{"formula": "monoclinic hafnium dioxide", "sg": "#14", "case": "Ti_{Hf}-Lu_{Hf} associate, charge 0, spin 1/2, about C1 symmetry, nucleus: Ti with 7 O at 1.82 to 2.24 Å, part of the defect, 2.08 Å from the atom with the most spin", "xc": "r2SCAN on HSE06 geometries", "remark": "transition-metal guests' couplings missed their lab check; much of the isotropic part may be the PAW potential's error; the orbital term is left out, and may be large; in a test radical the isotropic part was over 25% off the all-electron value", "isotropic hyperfine parameter a for ⁴⁷Ti [MHz]": 5.20}
{"formula": "rutile TiO2", "sg": "P42/mnm", "case": "Ru on Ti's site, charge +2, spin 1, about C2 symmetry, nucleus: Ti with 6 O at 1.89 to 2.13 Å, 3.66 Å from the atom with the most spin, mean of 2 alike", "xc": "DD-PBE0 on HSE06 geometries", "remark": "hardly checked against measurements for such a metal", "isotropic hyperfine parameter a for ⁴⁷Ti [MHz]": -1.33, "⁴⁷Ti anisotropic hyperfine coupling b (A∥ = a + 2b) [MHz]": -0.25}
{"formula": "antiferrodistortive strontium titanium oxide", "case": "Mo_{Ti} defect, charge 0, spin 1, about C4h symmetry, nucleus: Ti with 6 O at 1.88 to 1.99 Å, 3.9 Å from the atom with the most spin, mean of 2 alike", "xc": "r2SCAN on HSE06 geometries", "remark": "hardly checked against measurements for such a metal; much of the isotropic part may be the PAW potential's error; some of the distortion may be the host's own; the orbital term is left out, and may be large; in a test radical the isotropic part was over 25% off the all-electron value", "isotropic hyperfine parameter a for ⁴⁷Ti [MHz]": 1.15}
{"formula": "monoclinic zirconium oxide", "sg": "#14", "case": "Ti_{Zr}-C_{O} associate, charge +1, spin 1/2, on the O site with 3 Zr at a mean 2.09 Å, about C1 symmetry, nucleus: Ti with 1 C at 1.97 Å and 6 O at 1.98 to 2.28 Å, part of the defect, 1.97 Å from the atom with the most spin", "xc": "HSE06 hybrid DFT", "remark": "transition-metal guests' couplings missed their lab check; this charge is never the stable one; much of the isotropic part may be the PAW potential's error; the orbital term is left out, and may be large", "isotropic hyperfine parameter a for ⁴⁷Ti [MHz]": 2.27}